| formula | symmetry | theory | volume per atom [Å^3/atom] |
|---|---|---|---|
| ordered Cd$_{0.5}$Zn$_{0.5}$Se$_{0.5}$Te$_{0.5}$ | Cc, #9 | PET-OMAD-S (machine-learned potential) | 27.9 |
| Pb2Sn2TeS3 | P4/mmm | SevenNet-0 (machine-learned potential) | 28.2 |
| VGa$_{2}$PO$_{8}$ | P$\bar{4}$, #81 | SG4 | 17.3 |
| Ga$_{6}$Pt$_{2}$Ni$_{2}$La | Amm2, #38 | r²SCAN | 16.1 |
| CuGa3P2S2 | P-4m2 | PBEsol | 19.2 |
| Y$_{3}$AsSb$_{2}$ | Fmmm, #69 | r²SCAN | 28.2 |
| CoRhIrTa | P$\bar{1}$, #2 | HSE06 | 13.6 |
| PdCs$_{2}$H$_{4}$ | P4$_{2}$/mnm, #136 | WC | 23.4 |
| FeAuSb4 | P21/c | MACE-MPA-0 (machine-learned potential) | 22.9 |
| Au$_{2}$Ba$_{8}$P | C2/m, #12 | r²SCAN | 50.1 |
| Cs3RbNa2As2 | P3m1 | PBEsol | 38.0 |
| Ni$_{3}$Cu$_{2}$Ag$_{4}$ | Cm, #8 | PET-OMat-S (machine-learned potential) | 14.0 |
| VTi$_{2}$Hf$_{2}$Se$_{10}$ | C2/m, #12 | r2SCAN+D3(BJ) | 22.9 |
| La2YGa6 | R-3m | PBEsol | 22.1 |
| Mg$_{2}$PbSn$_{2}$Se$_{2}$Te$_{3}$ | Immm, #71 | r²SCAN | 28.6 |
| Ga$_{3}$Ir$_{2}$La$_{2}$ | C2/m, #12 | PBEsol | 20.0 |